formula & space group & method & result \\
\hline
Sr2RhPd3In4 & P-4m2 & r2SCAN meta-GGA & elastic constant (C11) 93.7 GPa; elastic constant (C12) 57.0 GPa; elastic constant (C13) 75.8 GPa; elastic constant (C33) 95.5 GPa; elastic constant (C44) 15.7 GPa; elastic constant (C66) 13.8 GPa \\
PbCN$_{2}$ & Pnma, #62 & r2SCAN+rVV10 & elastic constant (C44) 11.0 GPa; elastic constant (C55) 12.9 GPa; elastic constant (C66) 13.6 GPa \\
SrAu$_{2}$In$_{5}$ intermetallic & Immm, #71 & r2SCAN meta-GGA & elastic constant (C44) 22.2 GPa; elastic constant (C55) 13.7 GPa; elastic constant (C66) 25.2 GPa \\
InCrS2 & Cm & r2SCAN meta-GGA & elastic constant (C44) 36.5 GPa; elastic constant (C55) 13.6 GPa; elastic constant (C66) 8.0 GPa; elastic constant (C15) 0.4 GPa; elastic constant (C25) 2.2 GPa; elastic constant (C35) -2.4 GPa \\
Sr$_{2}$NiRh intermetallic & R3m, #160 & r2SCAN+rVV10 & elastic constant (C11) 79.2 GPa; elastic constant (C12) 32.9 GPa; elastic constant (C13) 7.4 GPa; elastic constant (C33) 34.9 GPa; elastic constant (C44) 3.6 GPa; elastic constant (C14) 1.4 GPa \\
Ni$_{3}$AgO (nickel silver oxide) & Pm$\bar{3}$m, #221 & r2SCAN meta-GGA & elastic constant (C11) 245 GPa; elastic constant (C12) 112 GPa; elastic constant (C44) 54.7 GPa \\
Ag$_{7}$ZnAl$_{4}$ intermetallic & C2/m, #12 & r2SCAN meta-GGA & elastic constant (C44) 45.4 GPa; elastic constant (C55) 26.1 GPa; elastic constant (C66) 55.3 GPa; elastic constant (C15) 32.6 GPa; elastic constant (C25) -18.3 GPa; elastic constant (C35) -13.0 GPa \\
wolframite-type WMgO$_{4}$ & P2/c, #13 & r2SCAN meta-GGA & elastic constant (C44) 76.7 GPa; elastic constant (C55) 92.9 GPa; elastic constant (C66) 43.8 GPa; elastic constant (C15) 11.2 GPa; elastic constant (C25) -4.3 GPa; elastic constant (C35) 25.1 GPa \\
MnAs$_{2}$Se$_{4}$ & C2/m, #12 & r2SCAN+rVV10 & elastic constant (C11) 58.8 GPa; elastic constant (C12) 33.2 GPa; elastic constant (C13) 7.9 GPa; elastic constant (C22) 97.0 GPa; elastic constant (C23) 13.6 GPa; elastic constant (C33) 35.2 GPa \\
C18H30Ag6N4O18S2 & P-1 & r2SCAN+rVV10 & elastic constant (C11) 106 GPa; elastic constant (C12) 13.8 GPa; elastic constant (C13) 13.5 GPa; elastic constant (C22) 29.6 GPa; elastic constant (C23) 17.7 GPa; elastic constant (C33) 29.1 GPa \\
Ca2MgScSe4 & P2/m & r2SCAN meta-GGA & elastic constant (C44) 48.2 GPa; elastic constant (C55) 46.9 GPa; elastic constant (C66) 41.5 GPa; elastic constant (C15) -8.6 GPa; elastic constant (C25) 10.0 GPa; elastic constant (C35) 1.4 GPa \\
Pd$_{5}$CuAu$_{2}$ intermetallic & I4/mmm, #139 & r2SCAN meta-GGA & elastic constant (C11) 269 GPa; elastic constant (C12) 107 GPa; elastic constant (C13) 153 GPa; elastic constant (C33) 218 GPa; elastic constant (C44) 72.2 GPa; elastic constant (C66) 27.4 GPa \\
Mg$_{2}$RhIrO$_{6}$ (magnesium rhodium iridium oxide) & R3, #146 & r2SCAN meta-GGA & elastic constant (C15) -3.6 GPa \\
Y3MgCuAu2In2 & Amm2 & r2SCAN meta-GGA & elastic constant (C11) 93.7 GPa; elastic constant (C12) 84.9 GPa; elastic constant (C13) 68.8 GPa; elastic constant (C22) 123 GPa; elastic constant (C23) 50.3 GPa; elastic constant (C33) 135 GPa \\
CrVSe$_{4}$ (chromium vanadium selenide) & P2/m, #10 & r2SCAN+rVV10 & elastic constant (C44) 8.5 GPa; elastic constant (C55) 8.4 GPa; elastic constant (C66) 39.4 GPa; elastic constant (C15) 0.2 GPa; elastic constant (C25) -0.5 GPa; elastic constant (C35) 0.2 GPa \\
CuCrW$_{2}$O$_{8}$ (copper chromium tungsten oxide) & C2/c, #15 & r2SCAN+U & elastic constant (C11) 238 GPa; elastic constant (C12) 125 GPa; elastic constant (C13) 125 GPa; elastic constant (C22) 242 GPa; elastic constant (C23) 127 GPa; elastic constant (C33) 311 GPa \\
MgMnInO$_{4}$ (magnesium manganese indium oxide) & P4$_{1}$22, #91 & r2SCAN+U & elastic constant (C11) 277 GPa; elastic constant (C12) 69.5 GPa; elastic constant (C13) 129 GPa; elastic constant (C33) 195 GPa; elastic constant (C44) 81.2 GPa; elastic constant (C66) 23.9 GPa \\
Sr$_{3}$Cu$_{4}$Si$_{2}$ (strontium copper silicide) & C2/m, #12 & r2SCAN meta-GGA & elastic constant (C11) 93.1 GPa; elastic constant (C12) 31.4 GPa; elastic constant (C13) 28.8 GPa; elastic constant (C22) 127 GPa; elastic constant (C23) 44.4 GPa; elastic constant (C33) 81.6 GPa \\
YHfCu$_{6}$ intermetallic & Pmm2, #25 & r2SCAN meta-GGA & elastic constant (C11) 182 GPa; elastic constant (C12) 97.0 GPa; elastic constant (C13) 113 GPa; elastic constant (C22) 137 GPa; elastic constant (C23) 78.3 GPa; elastic constant (C33) 147 GPa \\
YVO$_{4}$ (yttrium vanadium oxide) & Cmcm, #63 & r2SCAN meta-GGA & elastic constant (C11) 178 GPa; elastic constant (C12) 44.8 GPa; elastic constant (C13) 78.0 GPa; elastic constant (C22) 72.4 GPa; elastic constant (C23) 39.3 GPa; elastic constant (C33) 147 GPa \\
CaNiF4 & C2/c & r2SCAN+U & elastic constant (C11) 151 GPa; elastic constant (C12) 42.8 GPa; elastic constant (C13) 70.0 GPa; elastic constant (C22) 123 GPa; elastic constant (C23) 65.6 GPa; elastic constant (C33) 158 GPa \\
BaSrFe$_{4}$O$_{8}$ (barium strontium iron oxide) & P$\bar{3}$1m, #162 & r2SCAN+U & elastic constant (C11) 146 GPa; elastic constant (C12) 91.9 GPa; elastic constant (C13) 63.2 GPa; elastic constant (C33) 133 GPa; elastic constant (C44) 40.6 GPa; elastic constant (C15) -1.5 GPa \\
Ti$_{2}$SnS$_{4}$ (titanium tin sulfide) & C2/m, #12 & r2SCAN meta-GGA & elastic constant (C44) 41.7 GPa; elastic constant (C55) 25.3 GPa; elastic constant (C66) 13.8 GPa; elastic constant (C15) -7.3 GPa; elastic constant (C25) 2.1 GPa; elastic constant (C35) -21.3 GPa \\
CuCeOTe & P2$_{1}$/m, #11 & r2SCAN meta-GGA & elastic constant (C46) -4.6 GPa \\
Ag$_{2}$HfS$_{3}$ (silver hafnium sulfide) & Cmce, #64 & r2SCAN meta-GGA & elastic constant (C11) 117 GPa; elastic constant (C12) 61.6 GPa; elastic constant (C13) 46.0 GPa; elastic constant (C22) 134 GPa; elastic constant (C23) 65.2 GPa; elastic constant (C33) 107 GPa \\
Ag$_{2}$ZrTe$_{3}$ (silver zirconium telluride) & C2/m, #12 & r2SCAN+rVV10 & elastic constant (C46) 0.7 GPa \\
La3SbP2 & Immm & r2SCAN+rVV10 & elastic constant (C11) 122 GPa; elastic constant (C12) 23.2 GPa; elastic constant (C13) 62.3 GPa; elastic constant (C22) 157 GPa; elastic constant (C23) 22.3 GPa; elastic constant (C33) 126 GPa \\
Ti$_{3}$Mo$_{2}$Rh intermetallic & P4/mmm, #123 & r2SCAN meta-GGA & elastic constant (C11) 255 GPa; elastic constant (C12) 179 GPa; elastic constant (C13) 136 GPa; elastic constant (C33) 304 GPa; elastic constant (C44) 34.0 GPa; elastic constant (C66) 34.1 GPa \\
La$_{3}$Rh$_{2}$Ge$_{4}$ (lanthanum rhodium germanide) & C2/m, #12 & r2SCAN meta-GGA & elastic constant (C44) 36.8 GPa; elastic constant (C55) 41.1 GPa; elastic constant (C66) 62.5 GPa; elastic constant (C15) 8.6 GPa; elastic constant (C25) -2.2 GPa; elastic constant (C35) -13.2 GPa \\
KSb$_{2}$O$_{8}$P & C2/c, #15 & r2SCAN meta-GGA & elastic constant (C44) 57.4 GPa; elastic constant (C55) 53.2 GPa; elastic constant (C66) 49.9 GPa; elastic constant (C15) 20.1 GPa; elastic constant (C25) 2.7 GPa; elastic constant (C35) 2.1 GPa \\
TiFeIr$_{6}$ intermetallic & P4/mmm, #123 & r2SCAN meta-GGA & elastic constant (C11) 577 GPa; elastic constant (C12) 118 GPa; elastic constant (C13) 244 GPa; elastic constant (C33) 468 GPa; elastic constant (C44) 232 GPa; elastic constant (C66) 117 GPa \\
melilite-type MgBa$_{2}$Si$_{2}$O$_{7}$ & - & r2SCAN meta-GGA & elastic constant (C11) 147 GPa; elastic constant (C12) 65.6 GPa; elastic constant (C13) 63.0 GPa; elastic constant (C33) 137 GPa; elastic constant (C44) 44.6 GPa; elastic constant (C66) 50.8 GPa \\